crystal & symmetry & functional & result \\
\hline
Ca$_{3}$Mn$_{2}$O$_{12}$Si$_{3}$ & I4$_{1}$/a & r2SCAN+U & gap slope with pressure 5.6 meV/GPa; computed gap slope with log volume -0.83 eV; computed least direct gap slope with log volume -0.75 eV; log moment slope with log volume 0.20; hydrostatic bulk modulus 148 GPa \\
CoMgPt$_{2}$ & P4/mmm & r2SCAN+SOC & orbital moments (spins along c, Co) 0.102 μB; orbital moments (spins along c, Pt) 0.049 μB; orbital moments (spins along a, Co) 0.041 μB; orbital moments (spins along a, Pt) 0.045 μB \\